First-principles data

At the PBEsol on r2SCAN+rVV10 geometries level, a tetragonal BaTiO$_3$(001) film (space group P4mm) between two short-circuited RuO$_2$-terminated SrRuO$_3$(001) electrodes (17 cation planes thick, ending in BaO, cubic perovskite SrRuO3 strained to fit the film, abrupt single-domain model, with Pb in place of all the outermost cations at its top interface, at the bottom electrode) (remark: the same calculation in r2SCAN+rVV10 missed its lab check; sensitive to spin; a band edge may be pinned at the Fermi level; a band edge is near the Fermi level in r2SCAN+rVV10, so carriers may spill into the film; includes any change in the interface's bonding) shows an electron barrier change ΔΦ$_n$ upon polarization switching (away from the electrode minus toward it) of 0.75 eV.
According to TASK on r2SCAN+rVV10 geometries, a shorted capacitor of (0001)-oriented wurtzite-type AlN with (001)-oriented, MoO$_2$-terminated SrMoO$_3$ electrodes (8 cation planes thick, cubic perovskite SrMoO3 strained to fit the film, single domain) (remark: the same calculation in r2SCAN+rVV10 missed its lab check; an electrode reconstructed; an interface reacted; sensitive to spin; includes any change in the interface's bonding) has an electron barrier change ΔΦ$_n$ upon polarization switching (away from the electrode minus toward it) of 1.47 eV.
At the LDA on r2SCAN+rVV10 geometries level, a ferroelectric Pca2_1 ZrO$_2$(001) film sandwiched between Ag(111) electrodes under short-circuit conditions (8-cation-layer monodomain film, abrupt interfaces, face-centered cubic silver strained to match, cubic fluorite as the polarization reference) (remark: the same calculation in r2SCAN+rVV10 missed its lab check; the electrode is strained by up to 5.3%; includes any change in the interface's bonding) shows an electron barrier change ΔΦ$_n$ upon polarization switching (away from the electrode minus toward it) of 0.17 eV.
According to PBEsol with a finer k-mesh on r2SCAN+rVV10 geometries, a ferroelectric Pca2_1 Hf$_{0.5}$Zr$_{0.5}$O$_2$(001) film sandwiched between Zr(0001) electrodes under short-circuit conditions (abrupt monodomain MFM stack, ordered alloy of 8 cation layers, hcp Zr strained to the ferroelectric's lattice, P with respect to cubic fluorite) (remark: the same calculation in r2SCAN+rVV10 missed its lab check; the electrode is strained by up to 6.6%; an electrode reconstructed; includes any change in the interface's bonding) has an electron barrier change ΔΦ$_n$ upon polarization switching (away from the electrode minus toward it) of -0.43 eV.